| crystal | space group | system | method | result |
|---|---|---|---|---|
| gadolinium ferrite | R3c, no. 161 | - | HSE06, on the structure from r2SCAN+U | high-frequency dielectric constant 5.08 |
| phosphoryl nitride | I41/a, no. 88 | - | DFT (r2SCAN) | average volume per atom 16.2 Å³ per atom |
| CsBaVO4 | P212121 | temperature: 300 | Boltzmann equation in PET-MAD, on a structure that the potential relaxed and DFT didn't | wave-like tunneling fraction of κL at 300 K from the Boltzmann transport equation with a machine learning potential 37.29 %; 4-phonon scattering normalised by total scattering for heat-transporting modes at 300 K (phonon Boltzmann equation, MLFF) 16.9 %; κ-weighted median phonon MFP (MLIP, BTE, 300 K) 4.0 nm; κL along a at 300 K (MLIP, BTE) 0.67 W m⁻¹ K⁻¹; MLIP-based phonon thermal conductivity in the b direction at 300 K from Boltzmann transport theory 0.87 W m⁻¹ K⁻¹; c-axis κ_lat at 300 K from Boltzmann transport with a machine-learned force field 0.57 W m⁻¹ K⁻¹ |
| pentaniobium trisilicide(111) surface | I4/mcm, no. 140 | - | DFT (r2SCAN) | surface energy per unit area 2.69 J/m^2 |